Simulation summary

Ru3CuAl8 [No. 12] by r²SCAN → density of states within about 0.4 eV of the Fermi level 0.230 states/eV per atom